First-principles data

initially bare Si(100), with buckled dimers (p(2×2)), after adsorbing 6.8 HCl per nm², reaction HCl(g) → HCl(surface, split or whole), 1.18 nm² cell | r2SCAN+rVV10 (remark: this method missed its lab check on metals; a rebuilt layer, which a real surface needn't reach) | avg. reaction energy, initial coverage 5.1 nm⁻², final coverage as stated -0.92 eV
initially unpassivated cubic TaN(100) with fluorine adsorbed to an areal density of 10.4 atoms/nm², reaction F(g) → F(surface), surface unit cell of 0.77 nm² | rev-vdW-DF2//r2SCAN+rVV10 (remark: not checked against measurements; r2SCAN+rVV10's magnetism here may be an artefact; the starting surface has a lower form) | mean reaction energy between zero coverage and this coverage -5.59 eV
clean Au(111) surface after uptake of 6.9 F atoms/nm², reaction F(g) → F(surface), surface unit cell of 0.87 nm² | rev-vdW-DF2//r2SCAN+rVV10 (remark: r2SCAN+rVV10 missed its lab check; a rebuilt layer, which a real surface needn't reach) | mean reaction energy between zero coverage and this coverage -2.83 eV
clean Pd(111) surface after uptake of 30.5 F atoms/nm², reaction 1/2 F2(g) → F(surface), surface unit cell of 0.79 nm² | RPBE//r2SCAN+rVV10 (remark: r2SCAN+rVV10 missed its lab check; a rebuilt layer, which a real surface needn't reach; its electronic state is in doubt; r2SCAN+rVV10's magnetism here may be an artefact) | mean reaction energy between zero coverage and this coverage -1.54 eV | avg. reaction energy, initial coverage 22.9 nm⁻², final coverage as stated -1.48 eV